Simulation summary

The (100) facet of tetragonal ZrCuSi₂ (zirconium copper silicide) (P4/nmm) (5.5 Å thick film) was studied in DFT (PBEsol), where its γ_surf equals 2.14 J m⁻². A neutral N vacancy (next to 3 Hf and 3 Zr) in Hf6ZrC3N4 (C2/m) (42-atom cell, from the pure elements) was studied in optB88-vdW (remark: doubtful: it includes the strain energy of another functional's geometry), where its defect formation enthalpy ΔHf equals 3.94 eV. monoclinic Cs₄PbGe₃Sb₄ (Cm) was studied in HSE06 hybrid DFT, where its heat of formation equals -0.27 eV atom⁻¹. The (112̄0) facet of rhombohedral ScInSe₂ (scandium indium selenide) (R3̄m) (3.9 Å thick film) was studied in TASK, where its EA equals 2.91 eV. Within SevenNet-0 (machine-learned potential), triclinic BeCd₂Hg₂S₅ (beryllium cadmium mercury sulfide) (P1) is found to have a bulk elastic modulus of 54 GPa. Within r2SCAN meta-GGA, Nb-site Cd (Cd_Nb) (3-fold site) in hexagonal Nb₄AlC₃ (niobium aluminum carbide) (P6₃/mmc) (x_Cd = 4.17%) is found to have a density of states N(E) averaged over approximately EF ± 0.4 eV of 0.286 states/eV per atom. Within HSE06 hybrid DFT, hexagonal V₄ZnC₂S(112̄0) (P6̄m2) (6.0 Å thick film) is found to have a computed bandgap energy of 0.00 eV. Within sX-LDA, Ag2Cu2Cd2SnGeSe8 (C2) is found to have a computed bandgap energy of 0.65 eV. Within DFT (PBEsol), the (001) surface of Co2Pt2Ni5 (C2/m) (10.8 Å film) is found to have a density of states N(E) averaged over approximately EF ± 0.2 eV of 1.354 states/eV per atom, a spin polarization ratio near the Fermi energy of -69.07 % and a maximum local spin moment of 2.016 μ_B. The (110) surface of HgZnTe2 (I-42d) (11.1 Å film) was studied in r²SCAN+rVV10, where its VBM depth below vacuum equals 5.24 eV. trigonal GaAl₂N₂P(112̄0) (P3m1) (5.0 Å thick film) was studied in r2SCAN meta-GGA, where its EA equals 4.05 eV. Within DFT (PBEsol), monoclinic InAl₃As₂Sb₂ (Cm) is found to have an effective mass of electrons of 0.10 m₀. Within HSE12s, tetragonal intermetallic Sc₂Cu₂Sn (P4/mbm) is found to have a computed bandgap energy of 0.00 eV. Within DFT (PBEsol), tetragonal intermetallic Rh₄PdAl₅ (P4/mmm) is found to have a density of states N(E) averaged over approximately EF ± 0.4 eV of 0.305 states/eV per atom. Within r²SCAN+D3(BJ), W substituting for Nb in 2H-NbS2 (P63/mmc) (1 in 8) is found to have a cell length a of 3.313 Å, a c lattice constant of 11.95 Å, a ⟨d⟩ from the doped site to its 6 NNs of 2.424 Å and a ΔV/V (per-atom volumes) of -0.801 %. Within r²SCAN-L, Zn2SiO4 (R-3) (remark: doubtful: it includes the strain energy of another functional's geometry) is found to have a heat of formation of -2.15 eV atom⁻¹. In the lab, it shows a formation enthalpy of -1636.7 kJ/mol, or -2.4233 eV/atom (298 K). D022-TiNi₃(100) (7.1 Å thick film) was studied in DFT (PBEsol), where its density of states N(E) averaged over approximately EF ± 0.2 eV equals 0.942 states/eV per atom. Within DFT-LDA, Ni substituting for Ru (8-fold site) in NbRu2RhAl2 (P4mm) (1 in 8) (remark: doubtful: it includes the strain energy of another functional's geometry) is found to have a substitutional energy of -0.13 eV. Within HSE06 hybrid DFT, neutral antisite vanadium on the In sublattice (site 1 of 2) in triclinic ZnIn₂VO₆ (zinc indium vanadium oxide) (P1) (30-atom host supercell) (remark: doubtful) is found to have a computed largest energy gap near the Fermi level of 2.344 eV. Within r2SCAN meta-GGA, rhombohedral intermetallic Y₄PtZn₂Al(112̄0) (R3̄m) (7.5 Å thick film) is found to have a mean nearest-neighbour distance of 2.969 Å, a film thickness (nucleus to nucleus) of 5.278 Å and a shortest nearest-neighbor distance of 2.774 Å. Within WC, a neutral vacant Al site (Vac_Al) (site 1 of 3) in tetragonal intermetallic Sr₂Zn₃InAl₄ (P4̄m2) (30-atom host supercell) is found to have a density of states N(E) averaged over approximately EF ± 0.4 eV of 0.382 states/eV per atom. Within PET-OMAD-S (machine-learned potential), orthorhombic Rb₂Li₂ZnCdSe₄ (C222) is found to have a heat of formation of -1.05 eV atom⁻¹. Al-site Ru (Ru_Al) in B2 iron monoaluminide (1 of 16 replaced) was studied in v2-sregTM (remark: doubtful), where its total spin magnetic moment of the cell equals 11.29 μ_B. Within DD-RSH-CAM, Rb8SeSTe2 (P2/m) is found to have a computed bandgap energy of 3.57 eV.